First-principles data

Task: estimate the r2SCAN+rVV10 result for a tetragonal PbTiO3(001) film (space group P4mm) between two short-circuited SrO-terminated SrRuO3(001) electrodes (13 cation planes thick, ending in TiO2, cubic perovskite SrRuO3 strained to fit the film, abrupt single-domain model, polarity named as it started, planes counted from the interface that the polarization points away from) (remark: not checked against measurements; the film lost most of its polarization as it relaxed).
Answer: polar cation–anion offset (out of plane, cation plane no. 7) 0.07 Å, polar cation–anion offset (out of plane, cation plane no. 8) 0.07 Å, polar cation–anion offset (out of plane, cation plane no. 9) 0.07 Å, polar cation–anion offset (out of plane, cation plane no. 10) 0.07 Å, polar cation–anion offset (out of plane, cation plane no. 11) 0.07 Å and polar cation–anion offset (out of plane, cation plane no. 12) 0.07 Å

Task: estimate the LAK on r2SCAN geometries result for the 24 Ga atoms in low-density a-InGaZnO4 (ρ = 5.24 g/cm³) (defect-free, quenched sample 1) (remark: such values missed their lab check; a learned potential made the glass).
Answer: absolute gallium-71 quadrupolar coupling C_Q averaged over all gallium atoms 16.2 MHz, mean absolute ⁷¹Ga quadrupolar coupling constant C_Q over the 20 sites coordinated by 4 O atoms 16.3 MHz and mean absolute ⁷¹Ga quadrupolar coupling constant C_Q over the 4 sites coordinated by 5 O atoms 15.5 MHz

Q: What does r²SCAN give for polar orthorhombic (Pca21) HfO2 with V on 3.12% of the cation sites and N on 1.56% of the anion sites (stress-free, one quasi-random Hf31VO63N cell, uniform polarization reversal with the polar and spacer layers swapping roles) (remark: not checked against measurements)?
A: The energy barrier for polarization reversal is 53.2 meV per formula unit, the ΔE(reversed − initial), same dopant site occupancy is 9.9 meV per formula unit and the ferroelectric polarization P_s along c, half of the total reversal 2P_s is 48.9 μC cm⁻².

Q: What does HSE06 give for N on O's site in amorphous In-Zn oxide (In:Zn = 1:5) (at an O site originally bonded to Zn at 1.94 Å, In at 2.09 Å, In at 2.25 Å) (remark: a learned potential made the glass; not checked against measurements, and a related check on crystals missed; the RPA puts such levels lower in energy; one site in one model; may include the glass's own relaxation)?
A: The (1+/1-) charge transition level below the CBM is 0.30 eV.

Task: estimate the r2SCAN+rVV10 result for antipolar orthorhombic (Pbca) Hf0.5Zr0.5O2 with Ce on 6.25% of the cation sites (clamped to the polar phase's (111) plane at +1% biaxial strain, in its own lowest orientation, one quasi-random Hf15Zr15Ce2O64 cell) (remark: not checked against measurements).
Answer: shortest cell edge in the pseudocubic setting 5.075 Å, intermediate axis length of the pseudocubic unit cell 5.108 Å and maximum pseudocubic lattice parameter 5.279 Å

Task: estimate the RPBE + transition-state theory with r2SCAN vibrations result for V_Si in tetragonal diplatinum silicide (Pt2Si) (space group No. 139) (remark: the same calculation in r2SCAN missed its lab check on diffusion in compounds; a lower path may exist).
Answer: lg D of the defect itself, ⊥ c, 300 °C, D in cm² s⁻¹ -24.1

Task: estimate the r²SCAN result for hexagonal intermetallic Lu5Ir3 (space group No. 193) (r2SCAN structure).
Answer: G/A (ballistic) across (0001) 0.250 ×10¹⁵ S/m², G/A (ballistic) across (10-10) 0.252 ×10¹⁵ S/m², G/A (ballistic) across (11-20) 0.251 ×10¹⁵ S/m² and G/A (ballistic) across (10-11) 0.265 ×10¹⁵ S/m²

Q: What does PW6B95-D3(BJ)//ωB97X-D3(BJ) give for the protolytic elimination of CH3CHCH2 from Ni(CH2CHCH2)2 + N2H4 to form Ni(CH2CHCH2)(NH2NH) in the gas phase (remark: the same calculation in ωB97M-V missed its lab check on activation energies)?
A: The ΔH‡ (298 K, singlet path, vs. separated reactants) is 69.9 kJ mol⁻¹.

Task: estimate the PBEsol ΔSCF on HSE06 geometries result for an O atom (bonded to 2 Si at 1.59 to 1.61 Å with an angle of 153°; 4.7 Å into the amorphous SiO2 from the interface at the Si face (0001) of 4H-SiC) in a stack of 4H-SiC slab with SiO2-covered polar surfaces (remark: atoms' shifts narrowly missed their lab check; one small model of the interface).
Answer: O 1s core-electron binding energy shift (ΔCEBE), with the a-SiO2 interior average set to zero -0.27 eV, initial-state component of the oxygen 1s chemical shift from the mean peak position inside the amorphous SiO2 -0.25 eV and final-state contribution to the O 1s core-level shift relative to the mean line inside the amorphous SiO2 -0.02 eV

Task: estimate the transition-state theory on optB88-vdW//r2SCAN+rVV10 result for the reaction [C5H9O2]* + Mo(CO)6 → [C5H9O2]Mo(CO)5* + CO at a full inhibitor layer of pivalic acid (bound by tBuCOOH + OH* → C5H9O2* + H2O; 3.6 per nm²), less one molecule per cell, on amorphous Al2O3 with 7.2 OH per nm² (1.11 nm² cell, gas at 10 Pa) (remark: not checked against measurements; one patch of a glass that a learned potential made; the slab has a lower form; with estimated vibrations).
Answer: log10(r_net / s⁻¹) per site at 150 °C, competing reactions neglected -13.6, log10(r_net / s⁻¹) per site at 250 °C, competing reactions neglected -11.1 and log10(r_net / s⁻¹) per site at 350 °C, competing reactions neglected -9.3

Q: What does r²SCAN give for an O atom (bonded to 2 In, 1 Ga and 1 Zn; 2.52 Å from the defect) at an O vacancy holding two H (charge +2; as one H on metal and a hydroxyl; the missing O was bonded to 2 In, 1 Ga and 1 Zn; nearest metals In at 2.0 Å, In at 2.2 Å, Ga at 2.2 Å, Zn at 2.9 Å and Ga at 3.4 Å) in amorphous In-Ga-Zn-O (In:Ga:Zn = 3:1:2) (remark: such values missed their lab check; a learned potential made the glass)?
A: The ¹⁷O NMR quadrupolar coupling parameter C_Q is -2.06 MHz and the EFG tensor asymmetry is 0.21.

Q: What does scalar-relativistic ωB97M-V give for an isolated system of two neutral indium atoms (lowest electronic state found, relative to the separate atoms) (remark: not checked against measurements)?
A: The interatomic potential at 1.4 Å is 49.35 eV, the interatomic potential at 1.5 Å is 32.20 eV, the interatomic potential at 1.6 Å is 21.07 eV, the interatomic potential at 1.8 Å is 8.851 eV, the interatomic potential at 2 Å is 3.335 eV and the interatomic potential at 2.2 Å is 0.801 eV.

Task: estimate the r²SCAN result for tetragonal niobium trialuminide (NbAl3) (space group No. 139) (D022 structure, in tension along [110], other stresses relaxed).
Answer: separation of the niobium–aluminum neighbours most extended by the load at 12.5% applied tensile strain 3.048 Å, separation of the niobium–aluminum neighbours most extended by the load at 15% applied tensile strain 3.116 Å, separation of the niobium–aluminum neighbours most extended by the load at 17.5% applied tensile strain 3.184 Å, separation of the niobium–aluminum neighbours most extended by the load at 20% applied tensile strain 3.252 Å, separation of the niobium–aluminum neighbours most extended by the load at 22.5% applied tensile strain 3.319 Å and separation of the niobium–aluminum neighbours most extended by the load at 25% applied tensile strain 3.387 Å

Q: What does PBE0-D3(BJ) on r2SCAN+rVV10 geometries give for one Xe atom in amorphous SiO2 of low density (at one cell's lowest site, centred 3.7 Å from the nearest atom of the undisturbed glass, closest contact Xe to O 3.71 Å) (remark: not checked against measurements; the glass is a bond-switching model)?
A: The solution energy (relative to the free gas, negative if bound) is -0.43 eV.

Task: estimate the r2SCAN+rVV10 result for wurtzite ZnO with Li on 25% of the cation sites and In on 25% of the cation sites (stress-free, one quasi-random Zn24Li12In12O48 cell) (remark: not checked against measurements).
Answer: piezoelectrically stiffened longitudinal sound velocity along the c axis 4.90 km/s

Q: What does LAK on r2SCAN geometries give for a Zn atom (bonded to 4 O; 2.89 Å from the defect) at interstitial H (charge -1; as a hydroxyl; nearest metals Zn at 2.4 Å, Zn at 2.7 Å, In at 2.7 Å, In at 2.7 Å and In at 2.8 Å) in amorphous In-Ga-Zn-O (In:Ga:Zn = 1:3:6) (remark: such values missed their lab check; a learned potential made the glass; metals trap two of the electrons, and in HSE06 such forms are almost never as stable as charge +1; includes a lasting rearrangement of the glass)?
A: The ⁶⁷Zn C_Q is 34.1 MHz.